Computed values

BiInPt5 [P4/mmm, tetragonal] / r2SCAN meta-GGA / average Bader volume of Pt: 18.9 Å^3 / average Bader volume of In: 12.6 Å^3 / average Bader volume of Bi: 20.1 Å^3
TbZn2 [Imma] / r2SCAN meta-GGA / average Bader volume of Tb: 18.4 Å^3 / average Bader volume of Zn: 20.4 Å^3
InSnSb [Cm] / r²SCAN+rVV10 / average Bader volume of In: 24.2 Å^3 / average Bader volume of Sn: 27.0 Å^3 / average Bader volume of Sb: 30.9 Å^3
β-ditantalum hydride / r2SCAN meta-GGA / average Bader volume of Ta: 17.1 Å^3 / average Bader volume of H: 4.5 Å^3
Cr2MnCuO6 [P1, triclinic] / r²SCAN+U / average Bader volume of Cu: 8.8 Å^3 / average Bader volume of Mn: 6.8 Å^3 / average Bader volume of Cr: 7.6 Å^3 / average Bader volume of O: 11.0 Å^3
BaCaZr8P12O48 [P-1, triclinic] / r2SCAN meta-GGA / average Bader volume of Ba: 25.5 Å^3 / average Bader volume of Ca: 14.4 Å^3 / average Bader volume of Zr: 10.1 Å^3 / average Bader volume of P: 2.7 Å^3 / average Bader volume of O: 17.0 Å^3
AlIn4Ag15 [P4/mmm, tetragonal] / r2SCAN meta-GGA / average Bader volume of Ag: 18.3 Å^3 / average Bader volume of In: 18.3 Å^3 / average Bader volume of Al: 12.2 Å^3
InNi3 [Pm-3m, cubic] / r2SCAN meta-GGA / average Bader volume of Ni: 12.2 Å^3 / average Bader volume of In: 14.1 Å^3
Ca4AgSn3 [P4/mmm] / r2SCAN meta-GGA / average Bader volume of Ca: 15.1 Å^3 / average Bader volume of Ag: 33.1 Å^3 / average Bader volume of Sn: 41.8 Å^3
kappa-phase FeMo4Hf9 / r2SCAN meta-GGA / average Bader volume of Hf: 18.1 Å^3 / average Bader volume of Mo: 22.0 Å^3 / average Bader volume of Fe: 21.7 Å^3
HfBaSe3 [P-1, triclinic] / r²SCAN+rVV10 / average Bader volume of Ba: 28.3 Å^3 / average Bader volume of Hf: 12.9 Å^3 / average Bader volume of Se: 33.5 Å^3
SrAsS3 [P1, triclinic] / r²SCAN+rVV10 / average Bader volume of Sr: 19.9 Å^3 / average Bader volume of As: 18.2 Å^3 / average Bader volume of S: 32.4 Å^3
C12H24Ba2Cl2N4NiO18 [P-1] / r²SCAN+U+rVV10 / average Bader volume of Cl: 34.0 Å^3
Mn3V13 [Amm2, orthorhombic] / r2SCAN meta-GGA / average Bader volume of V: 12.5 Å^3 / average Bader volume of Mn: 14.8 Å^3
Ca4Ge5Si2 [P2/m, monoclinic] / r2SCAN meta-GGA / average Bader volume of Ca: 14.4 Å^3 / average Bader volume of Ge: 27.8 Å^3 / average Bader volume of Si: 24.4 Å^3
Ba3SnO4 [Pmn21] / r2SCAN meta-GGA / average Bader volume of Ba: 24.5 Å^3 / average Bader volume of Sn: 23.5 Å^3 / average Bader volume of O: 16.3 Å^3
GdNaOSe [I-4m2, tetragonal] / r2SCAN meta-GGA / average Bader volume of Na: 9.9 Å^3 / average Bader volume of Gd: 16.9 Å^3 / average Bader volume of O: 15.0 Å^3 / average Bader volume of Se: 43.4 Å^3
Ba6BiI5 [C2/m] / r²SCAN+rVV10 / average Bader volume of Ba: 31.7 Å^3 / average Bader volume of Bi: 60.6 Å^3 / average Bader volume of I: 51.7 Å^3
Zn4Tm8Ba5O21 [I4/m, tetragonal] / r2SCAN meta-GGA / average Bader volume of Ba: 22.6 Å^3 / average Bader volume of Tm: 11.9 Å^3 / average Bader volume of Zn: 9.3 Å^3 / average Bader volume of O: 13.1 Å^3
AlWSi [Fdd2, orthorhombic] / r2SCAN meta-GGA / average Bader volume of W: 20.6 Å^3 / average Bader volume of Al: 5.5 Å^3 / average Bader volume of Si: 16.4 Å^3
Ag2Sr2Ba [P2_1/m, monoclinic] / r2SCAN meta-GGA / average Bader volume of Ba: 37.1 Å^3 / average Bader volume of Sr: 28.0 Å^3 / average Bader volume of Ag: 50.1 Å^3
MgNb2Ir3Sb3 [Cc] / r2SCAN meta-GGA / average Bader volume of Mg: 5.8 Å^3 / average Bader volume of Nb: 14.7 Å^3 / average Bader volume of Ir: 24.8 Å^3 / average Bader volume of Sb: 23.4 Å^3
Ru2SbAs3 [Pm, monoclinic] / r2SCAN meta-GGA / average Bader volume of Ru: 16.3 Å^3 / average Bader volume of Sb: 20.6 Å^3 / average Bader volume of As: 18.3 Å^3
Ga5Zn2Sc4 [P2/m, monoclinic] / r2SCAN meta-GGA / average Bader volume of Sc: 11.9 Å^3 / average Bader volume of Zn: 19.1 Å^3 / average Bader volume of Ga: 22.3 Å^3
GaRb2Sb2 [Pnma, orthorhombic] / r²SCAN+rVV10 / average Bader volume of Rb: 31.1 Å^3 / average Bader volume of Ga: 25.5 Å^3 / average Bader volume of Sb: 51.4 Å^3
C9H12O5 [P2_1, monoclinic] / r²SCAN+rVV10 / average Bader volume of C: 7.2 Å^3 / average Bader volume of H: 6.0 Å^3 / average Bader volume of O: 15.5 Å^3
C28H34N8O8S2 [P-1, triclinic] / r²SCAN+rVV10 / average Bader volume of C: 10.2 Å^3 / average Bader volume of H: 5.0 Å^3 / average Bader volume of O: 17.0 Å^3 / average Bader volume of N: 16.3 Å^3 / average Bader volume of S: 5.1 Å^3
SnZn2Cl6 [C2/c, monoclinic] / r²SCAN+rVV10 / average Bader volume of Zn: 12.6 Å^3 / average Bader volume of Sn: 23.1 Å^3 / average Bader volume of Cl: 31.5 Å^3
PdCu2Zn4 [I4/mmm] / r2SCAN meta-GGA / average Bader volume of Pd: 17.9 Å^3 / average Bader volume of Cu: 13.5 Å^3 / average Bader volume of Zn: 13.8 Å^3
CeSeCl [P2_1/c, monoclinic] / r²SCAN+rVV10 / average Bader volume of Ce: 20.9 Å^3 / average Bader volume of Se: 35.1 Å^3 / average Bader volume of Cl: 32.0 Å^3
ScIr3B2 [P6/mmm] / r2SCAN meta-GGA / average Bader volume of Sc: 11.3 Å^3 / average Bader volume of Ir: 17.7 Å^3 / average Bader volume of B: 6.4 Å^3
Co3Y [Cmcm, orthorhombic] / r2SCAN meta-GGA / average Bader volume of Y: 14.4 Å^3 / average Bader volume of Co: 14.8 Å^3